- m-zirconia, C–Si complex (CO–SiZr), charge +2, at a 3-fold site of O, C1 symmetry, local vibrational mode: the 2nd highest of 2: RPBE at r2SCAN's lattice (remark: its lab check passed, but had no case like this) harmonic wavenumber 851 cm-1
- gaseous CCl2Br⁺, singlet, cation of: bromodichloromethyl radical: ωB97X-D3(BJ) harmonic wavenumber of normal mode 1 of 6 in order of increasing frequency 256 cm-1, harmonic wavenumber of normal mode 2 of 6 in order of increasing frequency 274 cm-1, harmonic wavenumber of normal mode 3 of 6 in order of increasing frequency 493 cm-1, harmonic wavenumber of normal mode 4 of 6 in order of increasing frequency 505 cm-1, harmonic wavenumber of normal mode 5 of 6 in order of increasing frequency 1012 cm-1, harmonic wavenumber of normal mode 6 of 6 in order of increasing frequency 1079 cm-1
- 4H-SiC in P63mc, S on C's site next to interstitial O, 4H polytype, charge 0, Cs symmetry, local vibrational mode: the highest of 2: PBEsol at r2SCAN's lattice (remark: the structure may be metastable in r2SCAN; may lie within the host's longitudinal optical band) harmonic wavenumber 972 cm-1
- SiO2 (amorphous, surface OH: 4.1 nm⁻²), band of the antisymmetric Si-C stretch of CH3 bonded to Si (mixed with the skeletal bend at Si bonded to two C, Cl and O; rock of CH3 bonded to Si; one mode per cell) at the reacting site after the step O-H* + SiMe3Cl → O-SiMe2Cl* + CH4, 1.5 nm² cell: r2SCAN+rVV10 (remark: such values missed their lab check in r2SCAN+rVV10; one small patch, and a learned potential made the glass; the product may have lower forms) harmonic wavenumber 815 cm-1, harmonic wavenumber with deuterium substituted for hydrogen 733 cm-1
- HfZrO4 in Pc, Al on Hf's site next to interstitial H, polar orthorhombic phase, Hf and Zr in alternate (001) planes, charge 0, C1 symmetry, local vibrational mode: the highest of 2, mainly a stretch of O-H: DFT-r2SCAN harmonic wavenumber 3487 cm-1, harmonic wavenumber with deuterium substituted for the hydrogen atom of the defect 2535 cm-1, harmonic vibrational frequency with ¹⁸O substituted for ¹⁶O at an O site 0.98 Å from the defect H atom 3476 cm-1
- diamond cubic Si in Fd-3m, Au on Si's site next to interstitial C, charge -2, Cs symmetry, local vibrational mode: the highest of 2: RPBE at r2SCAN's lattice vibrational wavenumber in the harmonic approximation using a cell with 64 sites and a single k point 982 cm-1
- AlN(10-10), with one NH2 on each top Al and one H on each top N, gain peak (mostly the symmetric C-H stretch of CH3 bonded to Si) in the infrared difference spectrum (after less before, reacting groups only, field normal to the surface, 20 cm-1 line width) of the step N-H* + SiMe3(NMe2) → N-SiMe3* + HNMe2, 0.9 nm² cell: r2SCAN+rVV10 (remark: the product may have lower forms) harmonic wavenumber 2996 cm-1
- otherwise H-covered Ge(110), band of the symmetric Ge-H stretch of GeH3 bonded to Ge (one mode per cell) at the reacting site after the step GeH4(g) → GeH3* + H* (at two bonded surface atoms (bare Ge and bare Ge)), 1.4 nm² cell: r2SCAN+rVV10 (remark: the product may have lower forms) harmonic wavenumber 2112 cm-1, anharmonic wavenumber ν̃_anh (Morse approximation) 2034 cm-1, harmonic wavenumber with deuterium substituted for hydrogen 1498 cm-1